Calculated properties

[r2SCAN+rVV10] 4 layers of GaSe stacked AbbA BccB CbbC BaaB (anion sites in capitals), atomic planes listed from the bottom, A/B/C for anions and a/b/c for cations (remark: not checked against measurements): share of the conduction band minimum on layer 1 from the bottom = 21 %, share of the conduction band minimum on layer 2 from the bottom = 32 %, share of the conduction band minimum on layer 3 from the bottom = 30 %, share of the conduction band minimum on layer 4 from the bottom = 17 %